{"formula": "GeF2", "sg": "P212121", "case": "+4.5% uniaxial strain along [001]", "xc": "rev-vdW-DF2", "m_e* [m₀]": 1.16}
{"formula": "Sc2GeSiO7", "sg": "Cm", "case": "+2.4% biaxial strain in the (010) plane, other dimensions held", "xc": "PBE", "m_e* [m₀]": 2.64}
{"formula": "ordered AlSe0.5S0.5", "case": "2D form", "xc": "PBE+D3(BJ)", "remark": "doubtful", "m_e* [m₀]": 0.53}
{"formula": "GeScSbS4", "sg": "R3m, No. 160", "xc": "rVV10", "remark": "doubtful", "m_e* [m₀]": 0.92}
{"formula": "3R-MoSSe", "sg": "R3m, No. 160", "case": "uniaxial [11-20] strain of -1%", "xc": "PBE+D3(BJ)", "remark": "doubtful", "m_e* [m₀]": 0.58}
{"formula": "bronze-phase TiO2", "case": "uniaxially strained by -3% along [010], zero transverse strain", "observed": "unstrained TiO2 (anatase, I41/amd): electron mass 1 m_e (approximate)", "xc": "PBEsol", "m_e* [m₀]": 1.90}
{"formula": "ordered Si0.5Ge0.5", "sg": "C2/m, No. 12", "case": "-1.5% isotropic strain within the (100) plane", "xc": "GLLB-SC", "m_e* [m₀]": 0.29}
{"formula": "Sn2BiLiO6", "sg": "R3, No. 146", "case": "at 2 GPa", "xc": "PBE", "m_e* [m₀]": 0.98}
{"formula": "Pb4Sb2S5Te2", "sg": "R-3m", "case": "-0.8% uniaxial strain along [1-100]", "xc": "vdW-DF-cx", "remark": "doubtful: the gap is so narrow that the bands may be inverted", "m_e* [m₀]": 0.10}
{"formula": "ordered Mg0.5Zn0.5Sn0.5Ge0.5O3", "sg": "R3, No. 146", "xc": "PBEsol", "m_e* [m₀]": 0.25}
{"formula": "ordered MoS1.5Se0.5", "sg": "P-3m1, No. 164", "case": "+3% equibiaxial strain in (0001), other strain components zero", "xc": "GFN1-xTB (tight binding)", "remark": "doubtful: it relaxed to a cell whose proportions differ from the given one's by over 8%", "m_e* [m₀]": 0.84}
{"formula": "InAgI2", "case": "2D form, uniaxial strain of -0.8% parallel to the shortest primitive vector", "xc": "PBE", "remark": "doubtful: the k-points may have missed a band edge, or a crossing of bands", "m_e* [m₀]": 0.61}
{"formula": "PbSbAsO6", "sg": "P-31c", "case": "+2.4% biaxial strain in the (0001) plane", "xc": "LDA", "m_e* [m₀]": 0.37}
{"formula": "cubic ZrSrO3", "case": "+2% isotropic strain within the (111) plane", "xc": "PBEsol", "m_e* [m₀]": 0.48}
{"formula": "ordered Sc0.4In0.2Al0.4N", "sg": "R-3m, No. 166", "case": "-3.6% equibiaxial strain in (11-20), other strain components zero", "xc": "PBE", "remark": "doubtful", "m_e* [m₀]": 0.41}
{"formula": "GeF4", "sg": "I4/mmm, No. 139", "case": "at 2 GPa", "xc": "MS2", "m_e* [m₀]": 0.62}
{"formula": "ordered Ga0.4Al0.6Sb", "sg": "Imm2, No. 44", "case": "-1.5% isotropic strain within the (100) plane", "xc": "rSCAN", "m_e* [m₀]": 0.17}
{"formula": "SnF4", "sg": "I4/mmm, No. 139", "case": "-0.8% isotropic strain within the (001) plane", "xc": "LDA", "m_e* [m₀]": 0.54}
{"formula": "Ge2ZrSnO6", "sg": "R3m, No. 160", "case": "-1% isotropic strain within the (10-10) plane", "xc": "PBEsol", "m_e* [m₀]": 0.71}
{"formula": "MgGeZn4O6", "sg": "P3m1, No. 156", "xc": "PBEsol", "m_e* [m₀]": 0.23}
{"formula": "PtSnS4", "case": "2D form", "xc": "LDA", "m_e* [m₀]": 0.48}
{"formula": "HfTiO4", "sg": "P4/nbm", "xc": "GLLB-SC", "remark": "doubtful", "m_e* [m₀]": 1.80}
{"formula": "TiSiO4", "sg": "Imm2", "xc": "PBEsol+U", "remark": "doubtful", "m_e* [m₀]": 5.16}
{"formula": "AgK2SbBr6", "sg": "Fm-3m, No. 225", "xc": "LAK", "m_e* [m₀]": 0.29}
{"formula": "ordered Sc0.25Ga0.5Al0.25N", "sg": "P-42m, No. 111", "case": "+1% equibiaxial strain in (001), other strain components zero", "xc": "PBE", "m_e* [m₀]": 0.27}
{"formula": "ZrSiO4", "sg": "P-421m, No. 113", "case": "at 2.5 GPa", "xc": "PBEsol", "m_e* [m₀]": 2.21}
{"formula": "Li2H6SeSO10", "sg": "P1", "xc": "r2SCAN+D3(BJ)-ATM", "remark": "doubtful: this method may have relaxed the cell to another structure than the given one", "m_e* [m₀]": 0.84}
{"formula": "ScInO3", "sg": "P3m1, No. 156", "case": "-2.4% isotropic strain within the (11-20) plane", "xc": "r2SCAN", "m_e* [m₀]": 0.38}
{"formula": "W4S5Se3", "sg": "P3m1", "xc": "GFN1-xTB (tight binding)", "m_e* [m₀]": 0.95}
{"formula": "Ba3ZrTi2O9", "sg": "P4mm", "xc": "PBE", "m_e* [m₀]": 0.64}
{"formula": "ZrHfSiO6", "sg": "P3m1, No. 156", "xc": "PBE", "m_e* [m₀]": 1.49}
{"formula": "GaAlPSb", "sg": "R3m", "xc": "r2SCAN", "m_e* [m₀]": 0.31}